First-principles data

HSE06 hybrid DFT run on Ca3MgAg2 intermetallic (P4/mmm), neutral Ca vacancy (V_Ca) (8-fold site), calculated in a cell of 24 atoms finished: D(E) averaged from about 0.4 eV below to about 0.4 eV above E_F = 0.577 states/eV per atom